Fm-3m Al (111) on Pnma BaCO3 (100) by r²SCAN+rVV10 (remark: this method failed a lab check: work of separation) -> work of separation 0.550 J/m²
β-AlGaO3/β-(AlxGa1−x)2O3 (x = 0.75) heterojunction, coherently strained to (010)-oriented β-Al1.5Ga0.5O3 by a dielectric-dependent hybrid+SOC -> electron barrier from the first layer into the second 0.421 eV, calculated first layer's gap 6.50 eV, calculated second layer's gap 7.06 eV
Cu2Mg9S10 (P-3m1, trigonal) by PBEsol -> density 3.11 g/cm³, energy above competing phases 37 meV/atom
Nb2CS2/monolayer PdSe2 junction by r²SCAN+rVV10 -> unrelaxed work of separation 0.317 J/m², spacing 2.99 Å, work function of the contact 5.94 eV, change of vacuum level on adding the sheet -0.450 eV
Fm-3m SrTe (100) grown on R-3m RbLaO2 (10-14) by r²SCAN+rVV10 with HSE06 band edges -> valence offset (film less substrate) 1.12 eV, conduction offset (film less substrate) -1.43 eV
I41/amd Sn (110) on P21/c HfO2 (111) by r²SCAN+rVV10 (remark: this method failed a lab check: work of separation) -> work of separation 0.540 J/m²
Fm-3m YSb (100) on Fm-3m Co2FeAl (100) by r²SCAN+rVV10 -> work of separation 2.29 J/m², shortest distance across 2.45 Å, contact potential -0.110 eV
amorphous SiO2/HfO2 with a mixed-oxide dipole layer (50% La, 50% Tc) by r²SCAN (remark: a learned potential made the glass) -> threshold shift -0.460 V, added thickness 4.41 Å, energy per cation from its crystalline oxide -0.471 eV
Y2HTe (P63mc, hexagonal) by r²SCAN+rVV10 -> density 5.49 g/cm³, energy above competing phases 19 meV/atom, cohesive energy 4.47 eV/atom, states at Fermi level 0.42 per eV per atom
MoTeS/MoSeTe bilayer by r²SCAN+rVV10 (remark: unreliable, as it has next to no gap) -> binding energy 18.2 meV/Å², spacing 3.59 Å, interface dipole 0.237 eV
Ca2PbHfO6 (P21/m, monoclinic) by PBEsol -> volume 13.0 Å³ per atom
P63mc AlN(10-10) on I41/a CaMoO4(101), fit 2 by r²SCAN+rVV10 -> work of separation 1.29 J/m², shortest distance across 1.82 Å, interface dipole 1.97 eV
C2/c Ta2O5 (110) with a Fm-3m Cu (111) overlayer by r²SCAN+rVV10 with HSE06 band edges (remark: this method failed a lab check: a barrier's change between two metals on one substrate) -> electron barrier 1.52 eV, hole barrier 3.17 eV
InxGa1−xSb (x = 0.3125)/In0.25Al0.75As0.4375Sb0.5625 heterojunction, coherently strained to (001)-oriented In0.125Al0.875Sb by HSE06+SOC -> electron barrier from the first layer into the second 0.421 eV, hole barrier from the first layer into the second 0.472 eV, calculated first layer's gap 0.299 eV, calculated second layer's gap 1.19 eV
I41/amd CaCrO4 (110) grown on 4H SiC (10-10) by r²SCAN+rVV10 with HSE06 band edges -> valence offset (film less substrate) -2.11 eV, conduction offset (film less substrate) -1.70 eV
V5B6 (Amm2, orthorhombic), (115) surface by r²SCAN -> surface energy 3.50 J/m²
Er4Ir7Ga6 (Im-3m, cubic) by r²SCAN -> density 14.07 g/cm³, energy above competing phases -20 meV/atom, states at Fermi level 0.43 per eV per atom
P4/nmm HfSiS (001) on I41/a CaWO4 (101) by r²SCAN+rVV10 -> shortest distance across 2.84 Å, interface dipole 0.116 eV
Pm-3n Nb3Pt (100) on Fd-3m ZnAl2S4 (100) by r²SCAN+rVV10 (remark: this method failed a lab check: work of separation) -> work of separation 2.69 J/m²
Pnma Co2Si (101) on Pna21 BiInO3 (100) by r²SCAN+rVV10 -> shortest distance across 1.70 Å, interface dipole 0.0854 eV
Fm-3m LiCl (100) on C2/c SrSiO3 (11-1) by r²SCAN+rVV10 -> work of separation 0.527 J/m², shortest distance across 1.80 Å, interface dipole 0.165 eV
F-43m ZnS (110) with a P6/mmm LaZn5 (0001) overlayer by r²SCAN+rVV10 with HSE06 band edges (remark: this method failed a lab check: a barrier's change between two metals on one substrate) -> electron barrier 1.43 eV, hole barrier 1.97 eV
Y2BiInTa2O12 (P2/c, monoclinic), partner: Ag(111) by r²SCAN -> work of adhesion to Ag(111) by r2SCAN 1.45 J/m², wetting ratio with Ag(111) by r2SCAN 0.80, energy of the interface with Ag(111) by r2SCAN 0.26 J/m²
Fm-3m KF(100) on Im-3 IrSb3(110) by r²SCAN+rVV10 -> shortest distance across 2.14 Å